When Pd substituting for Cu (site 2 of 2) in SrCu (space group P63/mmc) (1 in 16) is calculated with HISS, the density of states within about 0.4 eV of the Fermi level is 0.465 states/eV per atom.
When a neutral S vacancy (V_S) (next to 1 Hg and 3 Zn) in HgZn2S2Se (space group R3m, #160) (pure-element reservoirs, 24-atom supercell) is calculated with HSE06 (remark: doubtful: it includes the strain energy of another functional's geometry), the defect formation energy is 2.26 eV.